Computed values

Compound & Symmetry & Case & Theory & Remark & Result \\
\hline
cubic YScRhNi intermetallic & No. 216 & niobium substitutional on scandium, sublattice concentration 1/8 & HSE06 & - & density of states within about 0.4 eV of the Fermi level 0.518 states/eV per atom \\
tetragonal calcium copper platinum germanide Ca$_2$Cu$_4$PtGe$_3$ & No. 115 & neutral germanium monovacancy (4-fold site), 30 atoms/cell & GGA-PBEsol & - & density of states within about 0.4 eV of the Fermi level 0.409 states/eV per atom \\
rhombohedral hafnium tantalum niobium carbide HfTa$_2$NbC$_4$ & No. 160 & tungsten substitutional on hafnium, sublattice concentration 1/4 & r²SCAN & - & density of states within about 0.4 eV of the Fermi level 0.301 states/eV per atom \\
CuAl2O4 & Fd-3m & Fe substituting for Cu, 1 in 4 & HSE06 & - & density of states within about 0.4 eV of the Fermi level 0.089 states/eV per atom; spin polarisation near the Fermi level -90.93 %; net spin moment of the cell 7 μB; largest spin moment on one atom 4.008 μB \\
orthorhombic TaW$_5$Mo intermetallic & No. 42 & vanadium substitutional on tungsten (site 1 of 5), 20% V-doped & HSE06 & - & density of states within about 0.4 eV of the Fermi level 0.432 states/eV per atom \\
tetragonal NbIr$_2$Rh intermetallic & No. 123 & - & HSE12s & - & density of states within about 0.4 eV of the Fermi level 0.292 states/eV per atom \\
4H-NbSe2 & P-6m2 & Sn substituting for Nb (site 1 of 3), 1 in 16 & GFN1-xTB (tight binding) & doubtful: it relaxed to a cell whose proportions differ from the given one's by over 8% & density of states within about 0.4 eV of the Fermi level 0.966 states/eV per atom \\
cubic NbRhNi$_4$ intermetallic & No. 216 & palladium substitutional on rhodium, sublattice concentration 1/4 & BEEF-vdW & - & density of states within about 0.4 eV of the Fermi level 1.195 states/eV per atom \\
trigonal titanium palladium germanide TiPdGe & No. 157 & zirconium substitutional on titanium, sublattice concentration 1/9 & r²SCAN & - & density of states within about 0.4 eV of the Fermi level 0.564 states/eV per atom \\
CsCl-type PdIn & - & iron substitutional on palladium, sublattice concentration 1/16 & GGA-PBEsol & - & density of states within about 0.4 eV of the Fermi level 0.373 states/eV per atom; spin polarisation near the Fermi level -7.85 %; largest spin moment on one atom 2.177 μB \\
cubic PdSe$_2$ & - & yttrium substitutional on palladium, sublattice concentration 1/8 & r²SCAN+D3(BJ)-ATM+SOC & - & density of states within about 0.4 eV of the Fermi level 0.546 states/eV per atom \\
CoRh7Al8 & I4/mmm & close pair & HSE06 & - & density of states within about 0.4 eV of the Fermi level 0.205 states/eV per atom \\
Ge3C2 & I-4m2 & neutral Ge vacancy (site 4 of 4), 50-atom cell & GGA-PBEsol & - & density of states within about 0.4 eV of the Fermi level 0.007 states/eV per atom \\
A15 Cr$_3$Si & - & platinum substitutional on silicon, sublattice concentration 1/8 & r²SCAN+rVV10 & - & density of states within about 0.4 eV of the Fermi level 0.683 states/eV per atom \\
cubic MgAgCuIn intermetallic & No. 216 & gallium substitutional on indium, sublattice concentration 1/8 & r²SCAN & - & density of states within about 0.4 eV of the Fermi level 0.215 states/eV per atom \\
cubic BaPdGa intermetallic & No. 198 & - & vdW-DF3-opt2 & - & density of states within about 0.4 eV of the Fermi level 0.682 states/eV per atom \\
cubic YbPdCu$_4$ intermetallic & No. 216 & - & GGA-PBEsol & - & density of states within about 0.4 eV of the Fermi level 2.285 states/eV per atom \\
tetragonal MgYSn$_2$ intermetallic & No. 121 & neutral yttrium-on-magnesium antisite, 32 atoms/cell & BLYP & - & density of states within about 0.4 eV of the Fermi level 0.319 states/eV per atom \\
monoclinic Au$_3$Ag$_2$In$_3$ intermetallic & No. 12 & lead substitutional on indium (next to 4 Ag and 6 Au), sublattice concentration 1/9 & r²SCAN & - & density of states within about 0.4 eV of the Fermi level 0.292 states/eV per atom \\
tetragonal hafnium tantalum niobium carbide HfTaNbC$_3$ & No. 99 & neutral hafnium monovacancy (site 1 of 2), 48 atoms/cell & GGA-PBEsol & - & density of states within about 0.4 eV of the Fermi level 0.295 states/eV per atom \\
tetragonal ordered Mg$_{0.5}$Cd$_{0.5}$S$_{0.5}$Te$_{0.375}$Se$_{0.125}$ & No. 139 & - & GGA-PBEsol & - & density of states within about 0.4 eV of the Fermi level 0.134 states/eV per atom; shear modulus (Hill average) 34.17 GPa; Young's modulus (Hill average) 87.53 GPa; highest zone-centre vibration of the computed cell 284.8 cm⁻¹; Poisson's ratio (Hill average) 0.281; longitudinal speed of sound in a polycrystal 4.596 km/s \\
NiAs-type ScTe & No. 194 & - & BEEF-vdW & - & density of states within about 0.4 eV of the Fermi level 0.873 states/eV per atom \\
tetragonal AuAg$_2$Sn intermetallic & No. 119 & copper substitutional on gold, sublattice concentration 1/8 & GGA-PBEsol & - & density of states within about 0.4 eV of the Fermi level 0.261 states/eV per atom \\
Ti2NbTa2C5 & R-3m & W substituting for Ti, 1 in 8 & HSE06 & - & density of states within about 0.4 eV of the Fermi level 0.254 states/eV per atom \\